DFT results

Formula	Space group	System	Theory	Result
Fe2CoNi	Cmcm	-	PET-OMat-S (machine-learned potential)	polycrystalline shear modulus in the Voigt-Reuss-Hill approximation 60.48 GPa; Young's modulus (Voigt–Reuss–Hill average) 163.1 GPa; Poisson's ratio ν_H in the Hill approximation 0.348; polycrystalline longitudinal sound velocity 5.589 km/s; polycrystalline shear wave velocity 2.696 km/s; θ_D from the mean sound velocity 400.4 K
orthorhombic Au2 Br3 Cl3 Cs2	Fmm2	-	PBE	calculated E_g (direct) 0.907 eV
C40 NbSi2	P6222	(0001) face, 6.6 Å slab	RPBE	density of electronic states g(E) within roughly 0.2 eV on either side of the Fermi level 0.928 states/eV per atom
YAgGe	P31m	Si substituting for Ge (next to 3 Ag and 6 Y), 1 in 9	PBEsol	unit-cell edge length a 7.040 Å; c 4.167 Å; ⟨d_NN⟩ (dopant site, 9-fold coordination) 2.856 Å; atomic volume change ΔΩ/Ω_0 -0.304 %